First-principles data

BaZnGa (P-6m2), Ga(i)×, 24-atom cell / PBEsol / density of states within about 0.4 eV of the Fermi energy: 0.760 states/eV per atom
MgCd7Se3Te5 (Cm), Sb(Se) (site 1 of 2), 1 in 6 / r²SCAN / substitution energy E_sub: 2.33 eV
Bi3Sb3Se2Te7 (P3m1), P substituting for Te (site 3 of 7), 1 in 21 / r2SCAN+D3(BJ) / unit-cell parameter a: 4.257 Å / c-axis lattice parameter: 30.45 Å / average nearest-neighbor distance at the 3-coordinate dopant site: 2.702 Å / relative change in volume per atom: -2.041 %
TiIrGe (P-6m2), Sb(Ge), 1 in 12 / HSE06 (remark: doubtful) / substitution energy E_sub: 0.84 eV
Ni4Au2Si7, (001) film, about 8 Å thick, with Co for the outermost Ni / r²SCAN / density of states within about 0.2 eV of the Fermi energy: 0.562 states/eV per atom
MgSc3Fe2(110) (P4/mmm), 4.4 Å film / r²SCAN / surface formation energy: 1.44 J m⁻²
YSc2Ag3S6 (P31m) / PBEsol / volume per atom: 20.7 Å³/atom
Li2YScSe4 (P2/m) / HSE06 / calculated largest gap near EF: 2.202 eV / calculated E_LUMO − E_HOMO: 2.202 eV